{"compound": "ordered In₀.₄Ga₀.₂Al₀.₄P₀.₆Sb₀.₄", "space_group": "C2", "method": "N12-SX", "remark": "doubtful: it includes the strain energy of another functional's geometry", "energy of mixing from In3Al2P3Sb2 and Ga3Al2P3Sb2 in the Imm2 structure [meV/atom]": 0.702}